[GGA-PBEsol] NiTeSe (P3m1), on the lattice of PdTeSe: ρλ perpendicular to the c-axis = 14.28 10⁻¹⁶ Ω m², c-axis resistivity–mean free path product = 17.94 10⁻¹⁶ Ω m²
[rev-vdW-DF2] B2 RuAl (Pm-3m), -3.6% uniaxial strain along [001]: ρλ perpendicular to the c-axis = 5.894 10⁻¹⁶ Ω m², c-axis resistivity–mean free path product = 5.044 10⁻¹⁶ Ω m², elastic strain energy = 13.93 meV atom⁻¹, longitudinal stress in uniaxial tension (+) or compression (−) = -9.479 GPa
[GGA-PBEsol] Ta2W2Ti (I4mm): ρλ perpendicular to the c-axis = 4.806 10⁻¹⁶ Ω m², c-axis resistivity–mean free path product = 10.25 10⁻¹⁶ Ω m², isotropic Poisson ratio (VRH) = 0.375, longitudinal sound speed in the polycrystalline material = 4.344 km/s, aggregate shear-wave velocity VS = 1.944 km/s, elastic Debye temperature θD = 256.8 K
[GGA-PBEsol] TaNbIn (I4mm): ρλ perpendicular to the c-axis = 9.457 10⁻¹⁶ Ω m², c-axis resistivity–mean free path product = 37.71 10⁻¹⁶ Ω m², isotropic Poisson ratio (VRH) = 0.285, longitudinal sound speed in the polycrystalline material = 4.700 km/s, aggregate shear-wave velocity VS = 2.579 km/s, elastic Debye temperature θD = 321.9 K
[GGA-PBEsol] LaRu2GeAs (I4mm): ρλ perpendicular to the c-axis = 25.48 10⁻¹⁶ Ω m², c-axis resistivity–mean free path product = 9.259 10⁻¹⁶ Ω m², isotropic Poisson ratio (VRH) = 0.264, longitudinal sound speed in the polycrystalline material = 5.168 km/s, aggregate shear-wave velocity VS = 2.925 km/s, elastic Debye temperature θD = 368.1 K
[GGA-PBEsol] SrGa5 (P6/mmm): ρλ perpendicular to the c-axis = 8.354 10⁻¹⁶ Ω m², c-axis resistivity–mean free path product = 18.87 10⁻¹⁶ Ω m², isotropic Poisson ratio (VRH) = 0.319, longitudinal sound speed in the polycrystalline material = 3.564 km/s, aggregate shear-wave velocity VS = 1.836 km/s, elastic Debye temperature θD = 224.5 K
[r²SCAN] ZnAu2Al (P4/mmm), on the lattice of MgAu2Al: ρλ perpendicular to the c-axis = 10.09 10⁻¹⁶ Ω m², c-axis resistivity–mean free path product = 9.336 10⁻¹⁶ Ω m²
[GGA-PBEsol] BaCo2B2 (I4/mmm): ρλ perpendicular to the c-axis = 17.51 10⁻¹⁶ Ω m², c-axis resistivity–mean free path product = 29.05 10⁻¹⁶ Ω m², isotropic Poisson ratio (VRH) = 0.260, longitudinal sound speed in the polycrystalline material = 5.438 km/s, aggregate shear-wave velocity VS = 3.095 km/s, elastic Debye temperature θD = 419.9 K